Computed values

Formula & Space group & Method & Calculated difference between the minimum direct gap and the fundamental gap with the optimally tuned hybrid functional [eV] \\
\hline
Lu2In4O9 & P-3c1 & an optimally tuned hybrid (PBE-based, with a spin-orbit correction) & 0.00 \\
monoclinic ordered Hf₀.₅Zr₀.₅O₂ & Pc & an optimally tuned hybrid (PBE-based, with a spin-orbit correction) & 0.29 \\
α-cesium lead bromide & - & an optimally tuned hybrid (PBE-based, with a spin-orbit correction) & 0.00 \\
orthorhombic As₂BaInK & Ima2 & an optimally tuned hybrid (PBE-based, with a spin-orbit correction) & 0.00 \\